Within DFT-r2SCAN, ordered Mg₀.₅Hg₀.₅O [R3̄m, #166] is found to have a K_0 of 107 GPa.
Within DFT-r2SCAN, Ti4MoGe3 [P6322] is found to have a K_0 of 155 GPa.
Sb₃O₄F [P2₁/c, #14] was studied in r²SCAN+rVV10, where its K_0 equals 29 GPa.
KAlF₄ [P2₁/m, #11] was studied in r²SCAN+rVV10, where its K_0 equals 50 GPa.
Within DFT-r2SCAN, VZn₂Al [P4/mmm, #123] is found to have a K_0 of 104 GPa.
ordered Cd₀.₇₅Zn₀.₂₅Te [I4̄2m, #121] was studied in r²SCAN+rVV10, where its K_0 equals 45 GPa.
Within DFT-r2SCAN, Zr₄TaAl₃ [I4/mcm, #140] is found to have a K_0 of 117 GPa.
Cs₂CaTe₂ [Ibam, #72] was studied in DFT-r2SCAN, where its K_0 equals 14 GPa.
Within DFT-r2SCAN, SrMg₂P₂ [P3̄m1, #164] is found to have a K_0 of 58 GPa.
Within r²SCAN+rVV10, LaTeCl [Pnma, #62] is found to have a K_0 of 62 GPa.
Hf₁₂Sn₃MoO₃₂ [C2, #5] was studied in DFT-r2SCAN, where its K_0 equals 197 GPa.
Within DFT-r2SCAN, α-NbPd₃ is found to have a K_0 of 217 GPa.
Within DFT-r2SCAN, Ti₃MoC₃ [Cmcm, #63] is found to have a K_0 of 246 GPa.
Within DFT-PBEsol, SrNi₂Ge [P6₃/mmc, #194] is found to have a K_0 of 80 GPa.
ordered CuGa₀.₅Al₀.₅SeS [C2, #5] was studied in r²SCAN+rVV10, where its K_0 equals 82 GPa.
Within DFT-r2SCAN, Ca₂Al₂Ge₃ [C2/m, #12] is found to have a K_0 of 56 GPa.